Computed values

Q: What does HSE06 hybrid DFT give for Hf substituting for Al in Al3YN4 (space group Cm) (an ordered alloy, on the 2a site with 4 N neighbours at a mean 1.95 Å)?
A: The distance from the Hf atom to its nearest neighbour, N (charge +1) is 2.01 Å, the displacement of the Hf atom from the lattice site (charge +1) is 0.16 Å, the distance from the Hf atom to its nearest neighbour, N (charge 0) is 2.05 Å and the displacement of the Hf atom from the lattice site (charge 0) is 0.17 Å.

Q: What does DD-RSH-CAM give for Hf substituting for In in ordered In0.125Al0.875N (space group Cm) (an ordered alloy)?
A: The distance from the Hf atom to its nearest neighbour, N (charge +1) is 2.01 Å, the displacement of the Hf atom from the lattice site (charge +1) is 0.05 Å, the distance from the Hf atom to its nearest neighbour, N (charge 0) is 2.02 Å and the displacement of the Hf atom from the lattice site (charge 0) is 0.11 Å.

Task: estimate the DD-RSH-CAM result for Hf on Si's site in α-Si3N4 (space group P31c) (on the 6c site with 4 N neighbours at a mean 1.74 Å) (remark: this charge state isn't settled).
Answer: distance from the Hf atom to its nearest neighbour, N (charge -2) 2.02 Å, displacement of the Hf atom from the lattice site (charge -2) 0.25 Å, distance from the Hf atom to its nearest neighbour, N (charge -3) 2.05 Å, displacement of the Hf atom from the lattice site (charge -3) 0.33 Å, distance from the Hf atom to its nearest neighbour, N (charge -4) 2.09 Å and displacement of the Hf atom from the lattice site (charge -4) 0.56 Å